Calculated properties

monoclinic AlPS4 (space group C2/m), two-dimensional (2D) nanosheet, 1L by r²SCAN+D4 -> ionization potential 6.47 eV
(11-20) trigonal KCrS2 surface (space group P-3m1), film 5.4 angstroms in thickness by r²SCAN -> ionization potential 3.62 eV
(010) monoclinic In2Al3P3As2 surface (space group Cm), film 4.0 angstroms in thickness by r²SCAN -> ionization potential 5.84 eV
(110) cubic LiCaCoH6 surface (space group F-43m), film 7.1 angstroms in thickness by GGA-PBEsol -> ionization potential 4.89 eV